Computed values

With r²SCAN, we obtain for CaZrO3 (calcium zirconate) [Pnma] a hole mass (harmonic mean over directions) of 1.610 m_e.

Calculations on Ga2InP3 [P3m1] with optB88-vdW yield a hole mass (harmonic mean over directions) of 0.186 m_e.

Calculations on Pb2HfSnO6 [P4/mmm] (at 20 GPa) with revTPSS yield a hole mass (harmonic mean over directions) of 0.432 m_e.

With WC, we obtain for ordered Sn0.5Ge0.25Si0.25O2 [C2/m] a hole mass (harmonic mean over directions) of 1.368 m_e.